First-principles data

With HSE06+BSE, we obtain for CS<sub>2</sub> (carbon disulfide) in Pnma, #62 an E<sub>B</sub> of the lowest-lying direct exciton of 2.365 eV and a lowest bright exciton energy of 3.365 eV. Calculations on Al<sub>2</sub>ScLaO<sub>6</sub> in P-3m1, #164 with G0W0+BSE (remark: doubtful) yield an E<sub>B</sub> of the lowest-lying direct exciton of 0.640 eV. Calculations on MnRe<sub>2</sub>O<sub>8</sub> (manganese(II) perrhenate) in P-3m1, #164 (+1.5% biaxial strain in the (0001) plane) with HSE06+BSE (remark: not the ground state) yield an E<sub>B</sub> of the lowest-lying direct exciton of 1.287 eV, a lowest bright exciton energy of 2.877 eV and a refractive index at 589 nm including excitonic effects of 2.053. Calculations on C<sub>4</sub>H<sub>12</sub>F<sub>4</sub>O<sub>2</sub>Se<sub>2</sub>Sn<sub>2</sub> in P-1, #2 (-2.4% uniaxial strain along [100]) with HSE06+BSE yield an E<sub>B</sub> of the lowest-lying direct exciton of 1.667 eV, a lowest bright exciton energy of 3.365 eV and a refractive index at 589 nm including excitonic effects of 1.939. Calculations on Ti<sub>2</sub>YLiO<sub>6</sub> in R3, #146 with HSE06+BSE yield an E<sub>B</sub> of the lowest-lying direct exciton of 0.679 eV, a lowest bright exciton energy of 4.285 eV and a refractive index at 589 nm including excitonic effects of 2.412. With HSE06+BSE, we obtain for C4H6O2 in Fdd2 (at 8 GPa) an E<sub>B</sub> of the lowest-lying direct exciton of 1.884 eV and a refractive index at 589 nm including excitonic effects of 1.751. With HSE06+BSE, we obtain for cubic double perovskite strontium aluminum tantalate (-1% uniaxial strain along [110]) an E<sub>B</sub> of the lowest-lying direct exciton of 0.683 eV, a reflectance at 589 nm of 13.85 % and an optical constant n at 589 nm of 2.186. Calculations on SNF3 in Pnma (at 6 GPa) with HSE06+BSE yield an E<sub>B</sub> of the lowest-lying direct exciton of 2.482 eV, a lowest bright exciton energy of 3.979 eV and a refractive index at 589 nm including excitonic effects of 1.666. With HSE06+BSE, we obtain for SbGaCl<sub>6</sub> in C2, #5 an E<sub>B</sub> of the lowest-lying direct exciton of 1.095 eV, a lowest bright exciton energy of 3.440 eV, a reflectance at 589 nm of 13.81 % and an optical constant n at 589 nm of 2.183. With HSE06+BSE, we obtain for MgB<sub>2</sub>GeO<sub>6</sub> in R-3, #148 (at 2 GPa) an E<sub>B</sub> of the lowest-lying direct exciton of 0.868 eV, a lowest bright exciton energy of 6.090 eV, a photon energy at which the absorption coefficient reaches 10 μm⁻¹ of 5.960 eV, a reflectance at 589 nm of 8.644 % and an optical constant n at 589 nm of 1.833. Calculations on NaZrPO5 in C2/c (+3.6% biaxial strain in the (001) plane, other dimensions held) with HSE06+BSE yield an E<sub>B</sub> of the lowest-lying direct exciton of 1.442 eV, a lowest bright exciton energy of 4.743 eV, a photon energy at which the absorption coefficient reaches 10 μm⁻¹ of 4.618 eV, a reflectance at 589 nm of 9.638 % and an optical constant n at 589 nm of 1.901. With HSE06+BSE, we obtain for LaAsO4 in I41/amd (-3% biaxial strain in the (001) plane) (remark: doubtful) an E<sub>B</sub> of the lowest-lying direct exciton of 0.836 eV and a refractive index at 589 nm including excitonic effects of 1.914. Calculations on CaH<sub>2</sub>F<sub>4</sub> in Fddd, #70 with HSE06+BSE yield an E<sub>B</sub> of the lowest-lying direct exciton of 1.708 eV, a lowest bright exciton energy of 8.434 eV and a refractive index at 589 nm including excitonic effects of 1.450. Calculations on C<sub>2</sub>H<sub>8</sub>FN<sub>4</sub>O<sub>4</sub>P in Cc, #9 (at 1.5 GPa) with HSE06+BSE yield an E<sub>B</sub> of the lowest-lying direct exciton of 2.754 eV, a lowest bright exciton energy of 5.073 eV and a refractive index at 589 nm including excitonic effects of 1.704. Calculations on KLiWO<sub>4</sub> (lithium potassium tungstate) in I-4, #82 with HSE06+BSE yield an E<sub>B</sub> of the lowest-lying direct exciton of 3.031 eV, a lowest bright exciton energy of 3.750 eV and a refractive index at 589 nm including excitonic effects of 1.657. Calculations on CH<sub>7</sub>Ga<sub>3</sub>O in P-1, #2 (-2.4% biaxial strain in the (010) plane) with HSE06+BSE yield an E<sub>B</sub> of the lowest-lying direct exciton of 1.136 eV and a lowest bright exciton energy of 2.574 eV. With HSE06+BSE, we obtain for SiCl3At in Pmn21 an E<sub>B</sub> of the lowest-lying direct exciton of 2.430 eV. Calculations on MgLi<sub>2</sub>Cl<sub>4</sub> in Cmmm, #65 (on the lattice of Li2MgBr4) with HSE06+BSE yield an E<sub>B</sub> of the lowest-lying direct exciton of 0.927 eV, a lowest bright exciton energy of 5.675 eV and a refractive index at 589 nm including excitonic effects of 1.789. Calculations on LaKCl<sub>4</sub> in P4/mmm, #123 with HSE06+BSE (remark: doubtful) yield an E<sub>B</sub> of the lowest-lying direct exciton of 1.246 eV, a lowest bright exciton energy of 4.358 eV and a refractive index at 589 nm including excitonic effects of 1.881. With G0W0+BSE, we obtain for TiSnBa<sub>2</sub>O<sub>6</sub> in Fm-3m, #225 (-4.5% uniaxial strain along [110], other dimensions held) an E<sub>B</sub> of the lowest-lying direct exciton of 0.725 eV, a lowest bright exciton energy of 4.520 eV and a refractive index at 589 nm including excitonic effects of 2.272. With HSE06+BSE, we obtain for Li<sub>3</sub>NaO<sub>4</sub> in P1, #1 (Cm order) (remark: doubtful: the cells may differ in a second way, such as a distortion that only some of them made, so their differences needn't come from the stated change) an E<sub>B</sub> of the lowest-lying direct exciton of 2.888 eV. Calculations on W<sub>4</sub>MgCa<sub>3</sub>O<sub>16</sub> in C2, #5 with HSE06+BSE yield an E<sub>B</sub> of the lowest-lying direct exciton of 1.403 eV, a lowest bright exciton energy of 3.589 eV and a refractive index at 589 nm including excitonic effects of 2.127. Calculations on ZrSrTeO<sub>6</sub> in P312, #149 (at 3 GPa) with HSE06+BSE yield an E<sub>B</sub> of the lowest-lying direct exciton of 0.708 eV, a reflectance at 589 nm of 10.97 % and an optical constant n at 589 nm of 1.991. Calculations on zinc-blende BeS in F-43m with HSE06+BSE yield an E<sub>B</sub> of the lowest-lying direct exciton of 0.344 eV, a lowest bright exciton energy of 6.348 eV and a refractive index at 589 nm including excitonic effects of 2.511.